Relaxed structures from a DFT study of the etch step (*N)2(*NH)SiF + HCl(g) → (*N)(*NH)SiClF + *NH (HCl breaking the Si-N back bond (to *N)) on β-Si3N4(0001) with 6.0 NH2 and 6.0 NH per nm²

They can include metastable forms and reference structures, such as a clean host or a free molecule. Learned potentials proposed many of the starting structures, and made any amorphous part.

A slab (ClFH44N68Si45), relaxed in r2SCAN+rVV10 with the first 60 atoms held:
159
Lattice="13.1581 0 0 -6.5791 11.3953 0 0 0 25" pbc="T T F"
H 10.907 0.976 6
H 6.859 1.361 6
H 1.971 1.461 6
H 4.328 4.775 6
H 0.28 5.159 6
H 8.55 5.26 6
H -2.251 8.573 6
H 6.859 8.958 6
H 1.971 9.058 6
H 4.546 1.866 6.36
H -0.657 2.727 6.36
H 9.269 3.005 6.359
H -2.033 5.664 6.36
H 5.922 6.525 6.36
H 2.689 6.803 6.359
H 4.546 9.463 6.36
H -0.657 10.323 6.36
H -3.89 10.602 6.359
N 8.772 0 7.197
Si 10.487 0.212 7.197
Si 7.731 1.379 7.197
Si 1.52 2.207 7.197
N -0.203 2.392 7.197
N 4.609 2.426 7.197
N 8.752 2.779 7.197
N 2.193 3.798 7.197
Si 3.908 4.011 7.197
Si 1.152 5.177 7.197
Si 8.099 6.006 7.197
N -1.97 6.225 7.197
N 6.376 6.191 7.197
N 2.173 6.577 7.197
N -4.386 7.597 7.197
Si -2.672 7.809 7.197
Si 7.731 8.975 7.197
Si 1.52 9.804 7.197
N -0.203 9.989 7.197
N 4.609 10.023 7.197
N -4.406 10.375 7.197
N 4.386 0 8.649
N 10.985 1.02 8.649
N 1.97 1.372 8.649
N 6.783 1.406 8.649
Si 5.059 1.591 8.649
Si -1.152 2.42 8.649
Si 9.251 3.586 8.649
N -2.193 3.799 8.649
N 4.406 4.818 8.649
N 0.203 5.205 8.649
N 8.549 5.171 8.649
Si -1.52 5.389 8.649
Si 5.427 6.218 8.649
Si 2.672 7.384 8.649
N 4.386 7.597 8.649
N -2.173 8.617 8.649
N 1.97 8.969 8.649
N 6.782 9.003 8.649
Si 5.059 9.188 8.649
Si -1.152 10.017 8.649
Si -3.908 11.183 8.649
N 8.777 0.002 10.12
Si 10.494 0.203 10.103
Si 7.743 1.39 10.101
Si 1.505 2.218 10.088
N -0.221 2.391 10.099
N 4.619 2.415 10.092
N 8.762 2.797 10.099
N 2.192 3.803 10.118
Si 3.915 4.002 10.109
Si 1.159 5.192 10.103
Si 8.082 6.001 10.107
N -1.96 6.205 10.099
N 6.358 6.19 10.103
N 2.177 6.595 10.099
N 8.772 7.594 10.134
Si -2.662 7.79 10.103
Si 7.743 8.982 10.085
Si 1.51 9.805 10.108
N -0.217 9.982 10.089
N 4.622 10.012 10.097
N -4.403 10.387 10.089
N 1.961 1.385 11.533
Si 5.087 1.578 11.543
N 6.797 9.014 11.547
Si 5.065 9.174 11.549
Si -1.168 10 11.542
Si -3.899 11.214 11.532
N 11 0.988 11.566
N 6.804 1.411 11.552
Si -1.159 2.398 11.568
Si 9.247 3.603 11.566
N 4.405 4.79 11.571
N 0.224 5.216 11.562
N 8.534 5.183 11.569
Si -1.496 5.38 11.563
Si 5.402 6.198 11.563
Si 2.659 7.411 11.561
N 4.38 7.596 11.63
N -2.174 8.592 11.559
N 1.954 8.987 11.569
N -2.189 11.392 11.616
N -2.188 3.791 11.662
N 4.561 2.425 12.916
N 8.747 2.723 12.943
N -2.015 6.246 12.944
N 6.418 6.258 12.936
N 2.179 6.53 12.943
Si 7.798 8.962 12.93
N -0.183 10.016 12.923
N -4.382 10.335 12.911
Si 10.472 0.214 13.029
Si 7.726 1.35 13.024
Si 1.549 2.234 12.971
N -0.144 2.398 12.956
Si 1.158 5.169 13.03
Si 8.1 6.004 13.038
Si -2.659 7.823 13.035
N 4.59 10.035 12.956
Si 3.914 3.995 13.058
Si 1.502 9.803 13.054
N 2.198 3.802 13.153
N -4.383 7.598 13.208
N 2.198 11.381 13.156
H 9.499 2.676 13.63
H -0.465 3.1 13.625
H -2.412 5.616 13.64
H -3.679 10.369 13.645
H -0.544 10.651 13.63
H 4.386 1.821 13.709
H 2.774 6.738 13.742
H 4.29 9.385 13.685
H 5.917 6.565 13.769
F 2.012 1.381 14.248
H 6.237 10.098 14.25
N 10.908 1.103 14.436
N 6.745 1.271 14.439
N 0.169 5.077 14.438
N 8.64 5.178 14.448
N -2.236 8.715 14.45
N 6.831 9.284 14.455
H 11.87 1.362 14.591
H 8.363 4.214 14.558
N 4.476 4.579 14.553
H 5.481 4.659 14.635
H -0.491 5.819 14.615
H 1.347 8.109 14.634
H -1.26 8.931 14.6
N 1.752 9.032 14.555
H 6.184 2.062 14.719
H 6.146 8.565 14.835
H 4.075 5.384 15.018
H 2.651 9.007 15.022
H 7.183 0.83 15.236
H 7.477 9.53 15.202
H 10.44 0.836 15.289
H 0.661 4.807 15.28
H 8.539 5.691 15.313
H -2.658 8.364 15.299
Cl 4.588 7.658 15.547

A slab (ClFH44N68Si45), relaxed in r2SCAN+rVV10 with the first 60 atoms held:
159
Lattice="13.1581 0 0 -6.5791 11.3953 0 0 0 25" pbc="T T F"
H 10.907 0.976 6
H 6.859 1.361 6
H 1.971 1.461 6
H 4.328 4.775 6
H 0.28 5.159 6
H 8.55 5.26 6
H -2.251 8.573 6
H 6.859 8.958 6
H 1.971 9.058 6
H 4.546 1.866 6.36
H -0.657 2.727 6.36
H 9.269 3.005 6.359
H -2.033 5.664 6.36
H 5.922 6.525 6.36
H 2.689 6.803 6.359
H 4.546 9.463 6.36
H -0.657 10.323 6.36
H -3.89 10.602 6.359
N 8.772 0 7.197
Si 10.487 0.212 7.197
Si 7.731 1.379 7.197
Si 1.52 2.207 7.197
N -0.203 2.392 7.197
N 4.609 2.426 7.197
N 8.752 2.779 7.197
N 2.193 3.798 7.197
Si 3.908 4.011 7.197
Si 1.152 5.177 7.197
Si 8.099 6.006 7.197
N -1.97 6.225 7.197
N 6.376 6.191 7.197
N 2.173 6.577 7.197
N -4.386 7.597 7.197
Si -2.672 7.809 7.197
Si 7.731 8.975 7.197
Si 1.52 9.804 7.197
N -0.203 9.989 7.197
N 4.609 10.023 7.197
N -4.406 10.375 7.197
N 4.386 0 8.649
N 10.985 1.02 8.649
N 1.97 1.372 8.649
N 6.783 1.406 8.649
Si 5.059 1.591 8.649
Si -1.152 2.42 8.649
Si 9.251 3.586 8.649
N -2.193 3.799 8.649
N 4.406 4.818 8.649
N 0.203 5.205 8.649
N 8.549 5.171 8.649
Si -1.52 5.389 8.649
Si 5.427 6.218 8.649
Si 2.672 7.384 8.649
N 4.386 7.597 8.649
N -2.173 8.617 8.649
N 1.97 8.969 8.649
N 6.782 9.003 8.649
Si 5.059 9.188 8.649
Si -1.152 10.017 8.649
Si -3.908 11.183 8.649
N 8.775 0 10.129
Si 10.494 0.201 10.103
Si 7.741 1.39 10.102
Si 1.508 2.216 10.088
N -0.218 2.387 10.097
N 4.62 2.415 10.097
N 8.764 2.791 10.094
N 2.193 3.802 10.12
Si 3.915 4.002 10.108
Si 1.157 5.19 10.101
Si 8.086 6.003 10.106
N -1.962 6.209 10.096
N 6.359 6.193 10.102
N 2.176 6.592 10.093
N -4.386 7.598 10.13
Si -2.662 7.795 10.105
Si 7.74 8.985 10.091
Si 1.506 9.805 10.102
N -0.218 9.987 10.095
N 4.616 10.008 10.095
N -4.4 10.388 10.093
N 1.968 1.383 11.533
Si 5.061 9.172 11.549
Si -3.898 11.207 11.542
N 4.394 0.002 11.641
N 11.005 0.984 11.565
N 6.802 1.414 11.557
Si 5.085 1.588 11.556
Si -1.157 2.398 11.565
Si 9.252 3.603 11.557
N 4.404 4.798 11.566
N 0.214 5.214 11.554
N 8.545 5.18 11.556
Si -1.505 5.382 11.561
Si 5.413 6.201 11.568
Si 2.657 7.396 11.556
N 4.376 7.591 11.642
N -2.167 8.597 11.559
N 1.95 8.974 11.557
N 6.789 9.021 11.552
Si -1.163 10.001 11.557
N -2.185 3.789 11.653
N 4.569 2.455 12.934
N 8.766 2.714 12.929
N -2.015 6.246 12.943
N 6.43 6.23 12.932
N 2.164 6.525 12.939
Si 7.787 8.957 12.948
N -0.165 10.01 12.943
N -4.395 10.337 12.921
Si 10.476 0.219 13.029
Si 7.731 1.36 13.022
Si 1.546 2.229 12.967
N -0.145 2.393 12.953
Si 3.904 4.026 13.045
Si 1.139 5.16 13.02
Si 8.118 5.991 13.038
Si -2.668 7.821 13.032
Si 1.526 9.798 13.024
N 4.557 10.016 12.964
N 2.192 3.796 13.153
N -4.383 7.595 13.17
N 2.194 11.383 13.177
H 9.509 2.69 13.626
H -0.467 3.097 13.621
H -2.437 5.625 13.636
H 2.923 6.476 13.62
H 4.007 9.391 13.565
H -0.518 10.665 13.638
H 4.359 1.838 13.71
H -3.69 10.364 13.655
H 6.003 6.53 13.807
H 5.908 9.677 14.15
F 2.018 1.389 14.251
N 10.924 1.109 14.43
N 6.743 1.309 14.439
N 0.145 5.055 14.422
N 8.686 5.177 14.439
N -2.258 8.715 14.447
N 2.115 8.973 14.416
N 6.788 9.208 14.449
H 8.387 4.214 14.514
N 4.269 4.884 14.471
H 11.894 1.347 14.57
H -0.531 5.783 14.598
H 1.835 8.018 14.577
H -1.281 8.897 14.622
H 6.196 2.131 14.653
H 5.17 5.171 14.831
H 6.566 8.338 15.045
H 7.291 9.851 15.058
H 3.63 4.746 15.24
H 10.476 0.833 15.292
H 7.239 1.004 15.266
H 0.612 4.765 15.269
H 8.374 5.677 15.272
H -2.72 8.381 15.284
H 2.143 9.505 15.274
Cl 6.314 6.842 16.192

A slab (FH43N68Si45), relaxed in r2SCAN+rVV10 with the first 60 atoms held:
157
Lattice="13.1581 0 0 -6.5791 11.3953 0 0 0 25" pbc="T T F"
H 10.907 0.976 6
H 6.859 1.361 6
H 1.971 1.461 6
H 4.328 4.775 6
H 0.28 5.159 6
H 8.55 5.26 6
H -2.251 8.573 6
H 6.859 8.958 6
H 1.971 9.058 6
H 4.546 1.866 6.36
H -0.657 2.727 6.36
H 9.269 3.005 6.359
H -2.033 5.664 6.36
H 5.922 6.525 6.36
H 2.689 6.803 6.359
H 4.546 9.463 6.36
H -0.657 10.323 6.36
H -3.89 10.602 6.359
N 8.772 0 7.197
Si 10.487 0.212 7.197
Si 7.731 1.379 7.197
Si 1.52 2.207 7.197
N -0.203 2.392 7.197
N 4.609 2.426 7.197
N 8.752 2.779 7.197
N 2.193 3.798 7.197
Si 3.908 4.011 7.197
Si 1.152 5.177 7.197
Si 8.099 6.006 7.197
N -1.97 6.225 7.197
N 6.376 6.191 7.197
N 2.173 6.577 7.197
N -4.386 7.597 7.197
Si -2.672 7.809 7.197
Si 7.731 8.975 7.197
Si 1.52 9.804 7.197
N -0.203 9.989 7.197
N 4.609 10.023 7.197
N -4.406 10.375 7.197
N 4.386 0 8.649
N 10.985 1.02 8.649
N 1.97 1.372 8.649
N 6.783 1.406 8.649
Si 5.059 1.591 8.649
Si -1.152 2.42 8.649
Si 9.251 3.586 8.649
N -2.193 3.799 8.649
N 4.406 4.818 8.649
N 0.203 5.205 8.649
N 8.549 5.171 8.649
Si -1.52 5.389 8.649
Si 5.427 6.218 8.649
Si 2.672 7.384 8.649
N 4.386 7.597 8.649
N -2.173 8.617 8.649
N 1.97 8.969 8.649
N 6.782 9.003 8.649
Si 5.059 9.188 8.649
Si -1.152 10.017 8.649
Si -3.908 11.183 8.649
N 8.773 0.001 10.131
Si 10.494 0.199 10.103
Si 7.739 1.391 10.102
Si 1.508 2.215 10.089
N -0.218 2.391 10.098
N 4.617 2.414 10.096
N 8.762 2.793 10.096
N 2.193 3.804 10.124
Si 3.914 4.001 10.101
Si 1.158 5.193 10.101
Si 8.085 6.005 10.102
N -1.961 6.211 10.095
N 6.36 6.186 10.095
N 2.18 6.593 10.096
N -4.386 7.595 10.127
Si -2.666 7.797 10.103
Si 7.737 8.983 10.102
Si 1.505 9.805 10.102
N -0.22 9.99 10.096
N 4.617 10.009 10.095
N -4.401 10.388 10.095
N 1.972 1.389 11.536
N 10.99 1.001 11.559
N 6.794 1.418 11.556
Si 5.075 1.584 11.554
Si -1.161 2.403 11.563
Si 9.25 3.602 11.559
N 4.409 4.799 11.558
N 0.215 5.217 11.555
N 8.535 5.176 11.556
Si -1.505 5.389 11.559
Si 5.417 6.206 11.558
Si 2.667 7.403 11.557
N 4.385 7.595 11.649
N -2.173 8.603 11.555
N 1.952 8.975 11.556
N 6.793 9.003 11.552
Si 5.076 9.182 11.556
Si -1.167 10.004 11.558
Si -3.916 11.196 11.556
N 4.383 0 11.652
N -2.187 3.796 11.658
N 4.558 2.455 12.936
N 8.752 2.726 12.939
N 6.421 6.212 12.942
N -2.016 6.261 12.935
N 2.169 6.529 12.94
N -0.158 10.011 12.937
N 4.564 10.049 12.936
N -4.446 10.345 12.93
Si 10.477 0.223 13.022
Si 7.725 1.363 13.018
Si 1.541 2.231 12.967
N -0.148 2.398 12.953
Si 3.897 4.029 13.023
Si 1.14 5.169 13.019
Si 8.119 6.012 13.019
Si -2.686 7.836 13.024
Si 7.716 8.967 13.022
Si 1.536 9.805 13.021
N 8.77 -0.001 13.184
N 2.191 3.803 13.168
N -4.39 7.604 13.179
H 9.506 2.683 13.623
H -0.479 3.088 13.627
H -2.424 5.63 13.624
H 2.919 6.492 13.628
H 6.085 6.896 13.62
H 4.17 9.415 13.629
H -0.518 10.657 13.637
H 4.29 1.825 13.684
H -3.822 10.465 13.72
F 2.028 1.407 14.258
N 10.913 1.124 14.431
N 6.729 1.309 14.436
N 4.327 4.918 14.436
N 0.142 5.077 14.424
N 8.684 5.183 14.427
N -2.238 8.717 14.439
N 6.718 8.882 14.432
N 2.095 8.978 14.432
H 11.895 1.303 14.586
H 6.144 2.112 14.617
H 8.372 4.233 14.57
H 5.302 5.142 14.577
H -0.523 5.818 14.586
H 1.775 8.032 14.583
H -1.256 8.881 14.602
H 6.095 9.66 14.591
H 10.459 0.816 15.279
H 7.232 1.04 15.271
H 3.883 4.606 15.287
H 0.621 4.807 15.272
H 8.635 5.722 15.279
H -2.71 8.427 15.283
H 7.232 8.659 15.273
H 2.061 9.522 15.282
